Calculated properties

DFT-PBE predicts that a (1 0 0)-oriented Co₃Pd surface (space group #44) (5.1-Å-thick slab) (remark: doubtful: it includes the strain energy of another functional's geometry) has a γ_surf of 2.39 J m⁻².

PW91 gives the (11-20) surface of In2GaSbAs2 (space group P3m1) (8.6 Å film) (remark: doubtful: it includes the strain energy of another functional's geometry) a γ_surf of 0.35 J m⁻².

PET-OMAD-S (machine-learned potential) predicts that a (1 1 0)-oriented chalcopyrite CuAlSe₂ surface (space group #122) (6.0-Å-thick slab) has a γ_surf of 0.38 J m⁻².

MEAM (force field) predicts that a (0 0 1)-oriented Pt2Mo-type VNi₂ surface (15.0-Å-thick slab) has a γ_surf of 2.44 J m⁻².

LAK predicts that a (1 1 0)-oriented sphalerite-type CdTe surface (11.7-Å-thick slab) (remark: doubtful: it includes the strain energy of another functional's geometry) has a γ_surf of 0.30 J m⁻².

MEAM (force field) gives the (10-10) surface of CoPd (space group P-3m1) (9.1 Å film) a γ_surf of 1.77 J m⁻².

DFT (LDA) gives a (0 0 1)-oriented W₂Ag surface (space group #69) (13.9-Å-thick slab) a γ_surf of 4.15 J m⁻².

DFT-PBEsol gives a (1 0 0)-oriented Zr₃Ga₂ surface (space group #127) (10.9-Å-thick slab) a γ_surf of 2.20 J m⁻².

DFT-PBE predicts that a (1 0 0)-oriented TaNbAsP surface (space group #44) (6.7-Å-thick slab) (remark: doubtful: it includes the strain energy of another functional's geometry) has a γ_surf of 2.35 J m⁻².

MACE-MPA-0 (machine-learned potential) gives a (0001)-oriented Re₂Cr surface (space group #164) (13.1-Å-thick slab) a γ_surf of 2.26 J m⁻².

PET-OMat-S+D3(BJ) (machine-learned potential) gives the (11-20) surface of InGaSbAs (space group R3m) (6.5 Å film) a γ_surf of 0.67 J m⁻².

rigid-ion Morse (force field) predicts that the (100) surface of ZrTiO4 (space group Pmn21) (7.8 Å film) has a γ_surf of 0.90 J m⁻².

DFT-PBE predicts that the (010) surface of Y2HfSiO7 (space group Cm) (9.2 Å film) (remark: doubtful: it includes the strain energy of another functional's geometry) has a γ_surf of 1.10 J m⁻².

DFT-PBEsol predicts that a (0 0 1)-oriented CoNiSi₂ surface (space group #4) (4.4-Å-thick slab) has a γ_surf of 1.60 J m⁻².

DFT-PBE gives a (112̄0)-oriented InBP₂ surface (space group #160) (7.4-Å-thick slab) a γ_surf of 0.09 J m⁻².

DFT-PBEsol predicts that a (1 1 0)-oriented RuNiGaAl surface (space group #99) (8.4-Å-thick slab) has a γ_surf of 1.91 J m⁻².

DFT-PBE gives the (010) surface of MoGeSi (space group Cmmm) (4.0 Å film) a γ_surf of 1.74 J m⁻².

PET-OMat-S (machine-learned potential) predicts that a (1 0 0)-oriented orthorhombic MgSiN₂ surface (space group #33) (7.9-Å-thick slab) has a γ_surf of 1.84 J m⁻².

PET-OMAD-S+D3(BJ) (machine-learned potential) gives the (11-20) surface of CdZnSe2 (space group R3m) (6.1 Å film) a γ_surf of 0.60 J m⁻².

DFT (LDA) gives a (112̄0)-oriented Tl₃Cl₂I surface (space group #187) (9.2-Å-thick slab) (remark: doubtful: it includes the strain energy of another functional's geometry) a γ_surf of 0.17 J m⁻².

DFT-PBE predicts that a (0 0 1)-oriented IrS₂ surface (space group #205) (11.3-Å-thick slab) (remark: doubtful: it includes the strain energy of another functional's geometry) has a γ_surf of 0.42 J m⁻².

MACE-MPA-0 (machine-learned potential) predicts that a (0 1 0)-oriented Rh₂Cu₃Al₅ surface (space group #8) (8.2-Å-thick slab) has a γ_surf of 1.43 J m⁻².

PET-OMat-S (machine-learned potential) gives a (1 0 0)-oriented GeSiO₄ surface (space group #65) (12.1-Å-thick slab) a γ_surf of 1.00 J m⁻².

SevenNet-0 (machine-learned potential) predicts that a (1 0 0)-oriented monoclinic AlNbO₄ surface (11.6-Å-thick slab) has a γ_surf of 1.28 J m⁻².

DFT-PBE gives a (112̄0)-oriented CuPt-ordered AlGaAs₂ surface (space group #160) (6.0-Å-thick slab) (remark: doubtful: it includes the strain energy of another functional's geometry) a γ_surf of 0.68 J m⁻².

MACE-MPA-0 (machine-learned potential) predicts that a (0 0 1)-oriented Cu₂NiSn surface (space group #63) (6.5-Å-thick slab) has a γ_surf of 0.95 J m⁻².

PET-OMAD-S (machine-learned potential) predicts that a (1 0 0)-oriented Ga₂AlAs₂Sb surface (space group #31) (8.2-Å-thick slab) has a γ_surf of 0.61 J m⁻².

SevenNet-0 (machine-learned potential) gives a (112̄0)-oriented Li₂FCl surface (space group #156) (10.7-Å-thick slab) a γ_surf of 0.04 J m⁻².

BLYP predicts that a (0 0 1)-oriented AlW₂ surface (space group #69) (13.1-Å-thick slab) (remark: doubtful: it includes the strain energy of another functional's geometry) has a γ_surf of 2.83 J m⁻².

PBE+D3(BJ) gives a (112̄0)-oriented Hg₂SSe surface (space group #156) (8.5-Å-thick slab) (remark: doubtful: it includes the strain energy of another functional's geometry) a γ_surf of 0.29 J m⁻².

PW91 predicts that a (112̄0)-oriented tr6-CaSi₂ surface (7.7-Å-thick slab) (remark: doubtful: it includes the strain energy of another functional's geometry) has a γ_surf of 0.89 J m⁻².

DFT (LDA) predicts that the (001) surface of CrB-type VB (space group Cmcm) (5.9 Å film) (remark: doubtful: it includes the strain energy of another functional's geometry) has a γ_surf of 4.42 J m⁻².